Hf3TiSe4Te4, sheet | PBE+SOC | electronic density of states near the Fermi level (within about 0.2 eV) 0.241 states/eV per atom
CoFe (space group Imma), biaxially strained by -0.8% in the (001) plane | PBEsol | electronic density of states near the Fermi level (within about 0.2 eV) 0.705 states/eV per atom | Fermi velocity averaged over the Fermi surface 3.756 10⁵ m/s | spin polarization near E_F -57.99 % | maximum spin magnetic moment on a single atom 2.581 Bohr magnetons | ΔE vs. the undeformed cell 2.103 meV/atom | mean in-plane stress σ_∥ (positive = tensile) -3.828 GPa; vs measured: unstrained Fe0.5Co0.5 (B2, Pm-3m): ordered moment 3 μB (for Fe, ordered alloy, approximate value, polarised neutron diffraction)
TiVP₂ (space group Imm2), +2.4% biaxial strain in (010), no Poisson relaxation | r2SCAN | electronic density of states near the Fermi level (within about 0.2 eV) 0.520 states/eV per atom | Fermi velocity averaged over the Fermi surface 2.060 10⁵ m/s | spin polarization near E_F -33.83 % | maximum spin magnetic moment on a single atom 0.732 Bohr magnetons | ΔE vs. the undeformed cell 16.07 meV/atom | mean in-plane stress σ_∥ (positive = tensile) 7.362 GPa
Nb₂CN (space group P-3m1), biaxially strained by -1% in the (0001) plane | PBEsol | electronic density of states near the Fermi level (within about 0.2 eV) 0.391 states/eV per atom | ΔE vs. the undeformed cell 4.623 meV/atom | mean in-plane stress σ_∥ (positive = tensile) -6.935 GPa